Computed values

amorphous In-Zn oxide (In:Zn = 2:1), O atom (bonded to 4 In; 3.12 Å from the defect) at an O vacancy holding one H (charge +1; as H on metal; the missing O was bonded to 3 In and 1 Zn; nearest metals Zn at 2.0 Å, In at 2.1 Å, In at 2.2 Å, In at 2.8 Å and In at 3.5 Å) by LAK on r2SCAN geometries (remark: such values missed their lab check; a learned potential made the glass) → ¹⁷O C_Q 3.45 MHz
a-InZnO (In:Zn = 1:5), O atom (bonded to 4 Zn; 3.99 Å from the defect) at an O vacancy (charge 0; the missing O was bonded to 1 In and 3 Zn; nearest metals Zn at 1.7 Å, In at 1.8 Å, Zn at 2.1 Å, Zn at 2.2 Å and Zn at 3.2 Å) by LAK on r2SCAN geometries (remark: such values missed their lab check; a learned potential made the glass; includes a lasting rearrangement of the glass) → ¹⁷O C_Q 2.49 MHz
In-Ga-Zn oxide (amorphous, 4:1:1 metal atomic ratio), O atom (bonded to 4 In at 2.10 to 2.17 Å), defect-free, quenched sample 5 by LAK on r2SCAN geometries (remark: such values missed their lab check; a learned potential made the glass) → ¹⁷O C_Q 1.45 MHz
In-Ga-Zn oxide (amorphous, 1:3:2 metal atomic ratio), O atom (bonded to 1 In, 1 Ga and 1 Zn at 1.88 to 2.21 Å), defect-free, quenched sample 6 by r2SCAN with semicore states (remark: such values missed their lab check; a learned potential made the glass) → ¹⁷O C_Q -3.65 MHz
In-Ga-Zn oxide (amorphous, 3:1:2 metal atomic ratio), O atom (bonded to 1 In and 2 Ga; to 2 In and 2 Ga without the defect; 3.16 Å from the defect) at an O vacancy with one H 2.3 Å away (charge -1; as H on metal; the missing O was bonded to 3 In and 1 Ga; the metals nearest to the vacant site are Ga at 1.8 Å, In at 2.1 Å, In at 2.3 Å, In at 2.7 Å and Zn at 3.0 Å) by r²SCAN (remark: such values missed their lab check; a learned potential made the glass; the structure isn't a minimum in HSE06; it may ionize in a larger cell; metals trap two of the electrons, and in HSE06 such forms are almost never as stable as charge +1) → ¹⁷O C_Q 3.69 MHz, η (EFG) 0.44
In-Ga-Zn oxide (amorphous, 1:1:2 metal atomic ratio), O atom (bonded to 1 In, 1 Ga and 1 Zn; 2.82 Å from the defect) at an O vacancy holding one H (charge +1; as H on metal; the missing O was bonded to 1 Ga and 3 Zn; nearest metals Zn at 1.8 Å, Zn at 1.8 Å, Zn at 2.2 Å, Ga at 2.7 Å and Zn at 3.3 Å) by LAK on r2SCAN geometries (remark: such values missed their lab check; a learned potential made the glass) → ¹⁷O C_Q 3.65 MHz
a-InGaO (In:Ga = 1:5), O atom (bonded to 3 Ga; 2.49 Å from the defect) at interstitial H (charge -1; as a hydroxyl; nearest metals Ga at 2.6 Å, Ga at 2.6 Å, Ga at 2.8 Å, Ga at 2.8 Å and In at 3.0 Å) by r²SCAN (remark: such values missed their lab check; a learned potential made the glass; the structure isn't a minimum in HSE06; metals trap two of the electrons, and in HSE06 such forms are almost never as stable as charge +1; includes a lasting rearrangement of the glass) → ¹⁷O C_Q 4.42 MHz, η (EFG) 0.27
a-GaZnO (Ga:Zn = 1:2), O atom (bonded to 2 Ga and 1 Zn at 1.87 to 1.98 Å), defect-free, quenched sample 4 by r2SCAN with semicore states (remark: such values missed their lab check; a learned potential made the glass) → ¹⁷O C_Q 3.79 MHz
amorphous In-Ga-Zn oxide (In:Ga:Zn = 2:3:1), O atom (bonded to 4 In at 2.07 to 2.30 Å), defect-free, quenched sample 4 by LAK on r2SCAN geometries (remark: such values missed their lab check; a learned potential made the glass) → ¹⁷O C_Q -3.20 MHz
In-Ga-Zn oxide (amorphous, 5:1:3 metal atomic ratio), O atom (bonded to 3 Zn; to 1 In and 3 Zn without the defect; 2.00 Å from the defect) at interstitial H (charge -1; as a hydroxyl; nearest metals Zn at 2.4 Å, Zn at 2.5 Å, In at 2.7 Å, In at 3.0 Å and Zn at 3.1 Å) by HSE06 on r2SCAN geometries (remark: such values missed their lab check; a learned potential made the glass; it may ionize in a larger cell; metals trap two of the electrons, and in HSE06 such forms are almost never as stable as charge +1) → ¹⁷O C_Q 4.07 MHz
amorphous In-Ga-Zn oxide (In:Ga:Zn = 3:1:1), O atom (bonded to 2 In, 1 Ga and 1 Zn; 3.79 Å from the defect) at interstitial H (charge +1; as a hydroxyl; nearest metals In at 2.5 Å, Ga at 2.6 Å, In at 2.7 Å, In at 2.7 Å and In at 2.7 Å) by HSE06 on r2SCAN geometries (remark: such values missed their lab check; a learned potential made the glass) → ¹⁷O C_Q -4.35 MHz
a-GaZnO (Ga:Zn = 1:5), O atom (bonded to 4 Zn; 2.58 Å from the defect) at interstitial H (charge -1; as a hydroxyl; nearest metals Zn at 2.4 Å, Zn at 2.5 Å, Zn at 2.6 Å, Zn at 2.6 Å and Zn at 2.8 Å) by LAK on r2SCAN geometries (remark: such values missed their lab check; a learned potential made the glass; it may ionize in a larger cell; metals trap two of the electrons, and in HSE06 such forms are almost never as stable as charge +1; includes a lasting rearrangement of the glass) → ¹⁷O C_Q 1.54 MHz
In-Ga-Zn oxide (amorphous, 3:2:1 metal atomic ratio), O atom (bonded to 1 In and 2 Ga; 2.86 Å from the defect) at an O vacancy (charge +2; the missing O was bonded to 2 In, 1 Ga and 1 Zn; nearest metals In at 2.5 Å, Zn at 2.5 Å, In at 2.6 Å, Ga at 3.1 Å and Ga at 3.1 Å) by r²SCAN (remark: such values missed their lab check; a learned potential made the glass; the sign means little, as η is near 1) → ¹⁷O C_Q 4.67 MHz, η (EFG) 0.90
amorphous In-Ga-Zn oxide (In:Ga:Zn = 1:2:1), O atom (bonded to 1 In, 2 Ga and 1 Zn at 1.89 to 2.35 Å), defect-free, quenched sample 8 by LAK on r2SCAN geometries (remark: such values missed their lab check; a learned potential made the glass) → ¹⁷O C_Q 3.21 MHz
a-GaZnO (Ga:Zn = 5:1), O atom (bonded to 3 Ga at 1.85 to 1.89 Å), defect-free, quenched sample 5 by r2SCAN with semicore states (remark: such values missed their lab check; a learned potential made the glass) → ¹⁷O C_Q 5.56 MHz
amorphous-phase InGaZnO4, O atom (bonded to 2 In, 1 Ga and 1 Zn; 3.05 Å from the defect) at an O vacancy holding one H (charge -1; as H on metal; the missing O was bonded to 2 Ga and 1 Zn; nearest metals Ga at 1.5 Å, Ga at 1.5 Å, Zn at 2.0 Å, Zn at 3.8 Å and In at 3.8 Å) by LAK on r2SCAN geometries (remark: such values missed their lab check; a learned potential made the glass; metals trap two of the electrons, and in HSE06 such forms are almost never as stable as charge +1) → ¹⁷O C_Q 2.40 MHz
a-InGaO (In:Ga = 1:2), O atom (bonded to 1 In and 2 Ga; 2.91 Å from the defect) at interstitial H (charge +1; as a hydroxyl; nearest metals Ga at 2.3 Å, Ga at 2.5 Å, Ga at 2.6 Å, In at 2.8 Å and In at 2.9 Å) by LAK on r2SCAN geometries (remark: such values missed their lab check; a learned potential made the glass) → ¹⁷O C_Q 5.58 MHz
a-InGaO (In:Ga = 2:1), O atom (bonded to 2 In and 1 Ga at 1.84 to 2.15 Å), defect-free, quenched sample 3 by LAK on r2SCAN geometries (remark: such values missed their lab check; a learned potential made the glass) → ¹⁷O C_Q 3.41 MHz
amorphous In2O3, O atom (bonded to 4 In; to 3 In without the defect; 2.72 Å from the defect) at an O vacancy with one H 3.3 Å away (charge -1; as H on metal; the missing O was bonded to 3 In; the metals nearest to the vacant site are In at 1.4 Å, In at 1.9 Å, In at 2.3 Å, In at 3.1 Å and In at 3.8 Å) by LAK on r2SCAN geometries (remark: such values missed their lab check; a learned potential made the glass; metals trap two of the electrons, and in HSE06 such forms are almost never as stable as charge +1) → ¹⁷O C_Q 3.49 MHz
amorphous In-Ga-Zn oxide (In:Ga:Zn = 10:1:1), O atom (bonded to 4 In; 2.78 Å from the defect) at two interstitial H from a split H2 (charge 0; as one H on metal and a hydroxyl; the metals nearest to either H are In at 1.9 Å, In at 2.0 Å, In at 2.5 Å, In at 2.6 Å and In at 2.7 Å) by r²SCAN (remark: such values missed their lab check; a learned potential made the glass) → ¹⁷O C_Q 2.03 MHz, η (EFG) 0.59
amorphous Ga2O3, O atom (bonded to 3 Ga; 3.36 Å from the defect) at an O vacancy (charge +2; the missing O was bonded to 3 Ga; nearest metals Ga at 1.6 Å, Ga at 2.0 Å, Ga at 2.1 Å, Ga at 3.6 Å and Ga at 3.6 Å) by r²SCAN (remark: such values missed their lab check; a learned potential made the glass; includes a lasting rearrangement of the glass) → ¹⁷O C_Q 6.57 MHz, η (EFG) 0.82
a-GaZnO (Ga:Zn = 2:1), O atom (bonded to 1 Ga and 2 Zn; 3.44 Å from the defect) at an O vacancy (charge 0; the missing O was bonded to 2 Ga and 1 Zn; nearest metals Ga at 1.6 Å, Zn at 1.8 Å, Ga at 2.3 Å, Ga at 2.5 Å and Zn at 3.4 Å) by r²SCAN (remark: such values missed their lab check; a learned potential made the glass) → ¹⁷O C_Q 4.54 MHz, η (EFG) 0.79
a-InZnO (In:Zn = 1:2), O atom (bonded to 1 In and 2 Zn at 1.98 to 2.07 Å), defect-free, quenched sample 4 by LAK on r2SCAN geometries (remark: such values missed their lab check; a learned potential made the glass) → ¹⁷O C_Q 3.36 MHz
amorphous In-Zn oxide (In:Zn = 5:1), O atom (bonded to 2 In and 2 Zn at 2.01 to 2.09 Å), defect-free, quenched sample 3 by LAK on r2SCAN geometries (remark: such values missed their lab check; a learned potential made the glass) → ¹⁷O C_Q 2.92 MHz
a-InZnO (In:Zn = 1:1), O atom (bonded to 1 In and 2 Zn at 1.87 to 2.03 Å), defect-free, quenched sample 5 by LAK on r2SCAN geometries (remark: such values missed their lab check; a learned potential made the glass) → ¹⁷O C_Q 4.16 MHz
In-Ga-Zn oxide (amorphous, 1:4:1 metal atomic ratio), O atom (bonded to 1 In and 2 Ga; 3.77 Å from the defect) at an O vacancy (charge 0; the missing O was bonded to 3 Ga; nearest metals Ga at 1.4 Å, Ga at 1.7 Å, Ga at 2.0 Å, Ga at 3.3 Å and Ga at 3.7 Å) by LAK on r2SCAN geometries (remark: such values missed their lab check; a learned potential made the glass; includes a lasting rearrangement of the glass) → ¹⁷O C_Q 4.74 MHz
In-Ga-Zn oxide (amorphous, 1:3:6 metal atomic ratio), O atom (bonded to 3 In and 1 Zn; 3.44 Å from the defect) at interstitial H (charge +1; as a hydroxyl; nearest metals Ga at 2.5 Å, Zn at 2.6 Å, In at 3.0 Å, Zn at 3.0 Å and Zn at 3.1 Å) by LAK on r2SCAN geometries (remark: such values missed their lab check; a learned potential made the glass) → ¹⁷O C_Q -2.57 MHz
a-InGaO (In:Ga = 1:1), O atom (bonded to 1 In and 2 Ga at 1.90 to 2.30 Å), defect-free, quenched sample 8 by r2SCAN with semicore states (remark: such values missed their lab check; a learned potential made the glass) → ¹⁷O C_Q 5.19 MHz
a-InZnO (In:Zn = 1:3), O atom (bonded to 1 In and 2 Zn; 2.95 Å from the defect) at an O vacancy holding one H (charge +1; as H on metal; the missing O was bonded to 1 In and 3 Zn; nearest metals Zn at 2.0 Å, Zn at 2.1 Å, In at 2.4 Å, Zn at 2.8 Å and Zn at 3.4 Å) by r²SCAN (remark: such values missed their lab check; a learned potential made the glass; the sign means little, as η is near 1) → ¹⁷O C_Q -3.70 MHz, η (EFG) 0.99
In-Ga-Zn oxide (amorphous, 2:1:2 metal atomic ratio), O atom (bonded to 2 In and 2 Zn; 3.71 Å from the defect) at an O vacancy holding one H (charge -1; as H on metal; the missing O was bonded to 1 Ga and 3 Zn; nearest metals Zn at 1.7 Å, Ga at 2.1 Å, Zn at 2.5 Å, Zn at 2.8 Å and In at 2.8 Å) by HSE06 on r2SCAN geometries (remark: such values missed their lab check; a learned potential made the glass; it may ionize in a larger cell; metals trap two of the electrons, and in HSE06 such forms are almost never as stable as charge +1) → ¹⁷O C_Q 1.31 MHz
a-GaZnO (Ga:Zn = 1:1), O atom (bonded to 2 Ga and 1 Zn; 3.13 Å from the defect) at interstitial H (charge -1; as a hydroxyl; nearest metals Ga at 2.5 Å, Zn at 2.6 Å, Zn at 2.8 Å, Zn at 2.8 Å and Ga at 3.1 Å) by r²SCAN (remark: such values missed their lab check; a learned potential made the glass; metals trap two of the electrons; includes a lasting rearrangement of the glass) → ¹⁷O C_Q 5.26 MHz, η (EFG) 0.59